Experimentally, CaCO3 (R-3c) has a density of 2.7 g/cm³ (298 K) and a cohesive energy of 2849.3 kJ/mol (298 K, enthalpy of atomisation at 298.15 K). When post-aragonite calcium carbonate is calculated with r2SCAN meta-GGA, the density is 3.16 g/cm³, the energy relative to competing phases is 139 meV/atom and the cohesive energy is 5.94 eV/atom.

When Sr2MgAlN3 [C2/c] is calculated with r2SCAN meta-GGA, the V/N is 15.1 Å^3/atom.

We ran r2SCAN meta-GGA on Ca3ScAlSb4 (calcium scandium aluminum antimonide) [Cc] and found that its formation energy per atom is -0.98 eV/atom.

We ran DFT (PBEsol) on K2CoP (potassium cobalt phosphide) [Amm2] and found that its site magnetic moment (max.) is 1.51 μ_B, its μ0M is 0.00 T and its energy by which FM order is favored over the best competing order is -38 meV per magnetic atom.

We ran r2SCAN meta-GGA on YZrIrO6 (yttrium zirconium iridium oxide) [Cc] and found that its magnetic moment per atom is 0.00 μB/atom.

When CuFe2O2F4 [P42/mnm] is calculated with HSE06 hybrid DFT, the calculated electronic band gap is 3.63 eV.

When Mn2ThO6 (manganese thorium oxide) [P-31m] is calculated with r2SCAN+U, the bulk elastic modulus is 197 GPa.

We ran G0W0 with the Wannier-Mott model (from r2SCAN) on LiInSnP2S [Pca2_1] (remark: with the binding by the Wannier-Mott model) and found that its calculated optical energy gap from BSE on top of G0W0 is 2.38 eV and its energy of the lowest-lying direct excitonic state at the G₀W₀+BSE level is 2.38 eV.